[scalar-relativistic r²SCAN] single gas-phase pair of neutral Ta and Pb atoms, lowest electronic state found, the interaction energy over the bare nuclei's repulsion (remark: not checked against measurements; lacks spin-orbit coupling, which matters here): screening function (1.2 Å apart) = 0.00200, screening function (1.3 Å apart) = 0.00143, screening function (1.4 Å apart) = 0.00102, screening function (1.5 Å apart) = 0.000722, screening function (1.6 Å apart) = 0.000506, screening function (1.8 Å apart) = 0.000227